EAM (force field) run on Ta2WCo9 [R3m], (10-10) plane strained biaxially by +1% finished: atomic volume = 12.3 Å³ per atom